First-principles data

HISS predicts that a-InGaZnO4 containing one V_O (structure 6, 168 atoms per cell, EF = EC, μ = ½E(O2)) (remark: a learned potential made the glass; not checked against measurements; the highest saddle's energy is only estimated) has an E_form,min + E_mig (long-range), charge +2 of 4.73 eV.